Task: estimate the HSE06 hybrid DFT result for monoclinic BaSrLaTaO6 [Cm] (+3% strain applied along the [001] axis).
Answer: electron band mass 0.79 m_e

Q: What does HSE06 hybrid DFT give for rhombohedral Rb5LiSbAs [R3m]?
A: The electron band mass is 0.16 m_e.

Q: What does r2SCAN meta-GGA give for CsGeS3 [P-1] (remark: doubtful)?
A: The electron band mass is 0.85 m_e.

Q: What does GGA-PBEsol give for tetragonal Ba3Pb5O8 [I4mm]?
A: The electron band mass is 1.18 m_e.

Q: What does SOGGA11 give for orthorhombic Lu3NbO7 [Pnma] (remark: doubtful)?
A: The electron band mass is 2.83 m_e.

Q: What does GLLB-SC give for ullmannite-type IrBiSe?
A: The electron band mass is 0.29 m_e.

Task: estimate the GLLB-SC result for β-cristobalite SiO2 [I-42d] (+4.5% [100]/[001] shear strain).
Answer: electron band mass 0.60 m_e
Measurements on SiO2 (amorphous) find an electron mass of 0.5 m_e (film, tunnelling effective mass, thermally grown thin oxide, Fowler-Nordheim tunnelling).

Q: What does rSCAN give for Mg2ZnCdSeTe3 [Pm]?
A: The electron band mass is 0.16 m_e.